Computed values

| Crystal | System | Theory | d_Se-As (new bond, final state) [Å] | d_H-As (new bond, final state) [Å] |
|---|---|---|---|---|
| c(4×4)β reconstruction of clean GaAs(001) | reaction H2Se(g) → SeH* + H* (dissociative adsorption) at the two atoms of one dimer (bare As and bare As), the dimer is the middle one of its block, 1.28 nm² cell | r²SCAN+rVV10 | 2.51 | 1.51 |